a shorted capacitor of wurtzite Al0.67Sc0.33N (0001) between Mo(110) electrodes (8 cation planes thick, ordered alloy with zigzag chains of the rarer cation, bcc Mo strained to fit the film, single domain, with Si in place of all the outermost cations at its top interface) was studied in PBEsol on r2SCAN+rVV10 geometries (remark: not checked against measurements; an interface reacted), where its difference in electron barrier height averaged over both contacts (upward minus downward polarisation) equals 0.44 eV and its energy of the up-polarized state relative to the down-polarized state equals -0.36 J/m^2.
a short-circuited Pt(111)/wurtzite Al₀.₆₇Sc₀.₃₃N(0001)/Pt(111) capacitor (8 cation planes thick, ordered alloy with zigzag chains of the rarer cation, fcc Pt strained to fit the film, single domain, with 1/3 O added for each outermost cation at its top interface) was studied in LDA on r2SCAN+rVV10 geometries (remark: not checked against measurements; an interface reacted), where its difference in electron barrier height averaged over both contacts (upward minus downward polarisation) equals -0.54 eV and its energy of the up-polarized state relative to the down-polarized state equals -0.03 J/m^2.
Within RPBE on r2SCAN+rVV10 geometries, a short-circuited Ir(111)/Hf₀.₅Zr₀.₅O₂(111)/Ir(111) capacitor with the film in the ferroelectric Pca2_1 phase (6 cation planes thick, ordered alloy, fcc Ir strained to fit the film, abrupt single-domain model, polarization counted from cubic fluorite, with 1/2 O added and 1/2 H added for each outermost cation at its top interface) (remark: not checked against measurements) is found to have a difference in electron barrier height averaged over both contacts (upward minus downward polarisation) of 0.11 eV and an energy of the up-polarized state relative to the down-polarized state of -0.14 J/m^2.
a zero-bias junction of w-AlN(0001) with Ti-terminated TiN(111) on both sides (8 cation planes thick, rock-salt TiN strained to fit the film, abrupt single-domain model, with 1/3 N added for each outermost cation at its top interface) was studied in RPBE on r2SCAN+rVV10 geometries (remark: not checked against measurements), where its difference in electron barrier height averaged over both contacts (upward minus downward polarisation) equals -0.13 eV and its energy of the up-polarized state relative to the down-polarized state equals -1.78 J/m^2.